First-principles data

formula	system	theory	remark	log10(net TOF / s⁻¹) at 150 °C, without competing reactions	log10(net TOF / s⁻¹) at 250 °C, without competing reactions	log10(net TOF / s⁻¹) at 350 °C, without competing reactions
amorphous HfO₂ with 6.7 OH/nm²	reaction O-H* + HfCpCl3 → O-Hf(C5H5)Cl2* + HCl (HfCpCl3 = trichloro(cyclopentadienyl)hafnium) at a full inhibitor layer of aniline (bound by aniline + OH* → C6H6N* + H2O; 4.2 per nm²), less one molecule per cell,, 1.19 nm² surface unit cell, gas-phase pressure of 10 Pa	transition-state theory on r2SCAN+rVV10	not checked against measurements; from a constrained structure, not a true saddle; one patch of a glass that a learned potential made; other bonds change too; the true top may be higher; with estimated vibrations	-6.7	-5.9	-5.4